Task: estimate the PBEsol result for MgCaSe₂ (space group No. 166).
Answer: electron effective mass m* 0.41 m_e

Task: estimate the r2SCAN+SOC result for CuTiZr (space group No. 123).
Answer: density of states N(E) averaged over approximately E_F ± 0.2 eV 0.558 states/eV per atom